Computed values

We ran DFT (PBE) on a (010)-oriented film of WZrSi₂ (about 10 Å thick (on the ordered crystal's own axes), with V for the outermost Zr) and found that its mean NN distance is 2.484 angstrom, its vertical distance between the top and bottom atoms is 8.833 angstrom and its substituent–host nearest-neighbor distance in the film is 2.354 angstrom. We ran WC on a (110) slab of CaC2-type barium dioxide (16.0 Å film) and found that its electron affinity χ is 1.03 eV. We ran DFT (PBEsol) on a (100) slab of NaGeNO (Pca2₁) (5.6 Å film) and found that its electron affinity χ is 3.39 eV. When a freestanding sheet of ordered CrOBr₀.₇₅Cl₀.₂₅ is calculated with DFT (PBEsol), the magnetization M is 1.00 μB/atom.